Computed values

Compound  Case  Functional  Remark  Result
H-covered Si(001)-2×1  reaction GeCl2(g) + H* → GeHCl2* (insertion in a surface bond) at a surface Ge atom next to Si, 2.36 nm² cell  HSE06-D3(BJ)//r2SCAN+rVV10 with a CCSD(T) cluster correction  not checked against measurements  reactant adsorption energy (negative if bound) -0.61 eV; product energy relative to the isolated reactants -1.19 eV
α-cristobalite SiO2(101) with 4.9 single silanols per nm²  reaction O-H* + Hf(NEt2)4 → O-Hf(NEt2)3* + HNEt2 (first ligand exchange), 1.63 nm² cell  rev-vdW-DF2//r2SCAN+rVV10  not checked against measurements  adsorption energy before reaction (negative if bound) -1.06 eV; reaction energy for the lowest-energy site found, between separated reactants and separated products -1.92 eV; pre-desorption reaction energy, from separated reactants to adsorbed products -2.01 eV
Ge(111), with one Cl on each top Ge atom  etch step Cl2(g) → Cl (near the surface, with no covalent bond to it) + Cl (on its neighbour Ge), with the surface's Ge-Ge parted (the first reaction of Cl2 near the Ge-Ge back bond of (*Ge)3GeCl), 1.25 nm² cell  RPBE//r2SCAN+rVV10  not checked against measurements  adsorption energy before reaction (negative if bound) 0.10 eV
hydroxylated monoclinic HfO$_{2}$($\bar{1}$11) with 2.3 terminal and 2.3 bridging OH/nm²  reaction O-Hf(NMe2)3* + H2O → O-Hf(NMe2)2(OH)* + HNMe2 (co-reactant's ligand exchange; following O-H* + Hf(NMe2)4 → O-Hf(NMe2)3* + HNMe2; the grafted Hf is bonded to two O of the surface), cell cross-section 1.31 nm² parallel to the surface  HSE06-D3(BJ)//r2SCAN+rVV10  not checked against measurements  adsorption energy before reaction (negative if bound) -1.26 eV; overall reaction energy, from separated reactants to separated products -0.63 eV; pre-desorption reaction energy, from separated reactants to adsorbed products -0.88 eV; ΔE$_{des}$ of the gaseous product 0.25 eV
Si(111) with all top-layer Si atoms singly H-terminated  reaction Si-H* + Si2Cl6 → Si-Si(SiCl3)Cl2* + HCl (ligand exchange on a hydrogen-ended surface; SiCl3 = trichlorosilyl), calculated in a cell of 1.15 square nanometers  r2SCAN+rVV10  not checked against measurements  reactant adsorption energy (negative if bound) -0.34 eV; energy of the separated products relative to the separated reactants 0.55 eV; pre-desorption reaction energy E$_{rxn}$ (vs. separated reactants) 0.35 eV; energy required to desorb the gaseous product 0.20 eV
β-Si$_{3}$N$_{4}$(0001) with a mixed termination of 6.0 NH$_{2}$ nm⁻² and 6.0 NH nm⁻²  etch step (*N)2(*NH)Si(CF3) + HCl(g) → (*N)2(*NH)SiCl + CHF3(g) (HCl replacing CF3), computational cell spanning 1.50 nm² in the surface plane  RPBE//r2SCAN+rVV10  not checked against measurements  reactant adsorption energy (negative if bound) 0.00 eV; energy of the separated products relative to the separated reactants -1.37 eV; energy change on forming the adsorbed products from the separated reactants -1.30 eV; E$_{des}$ of the gaseous product -0.08 eV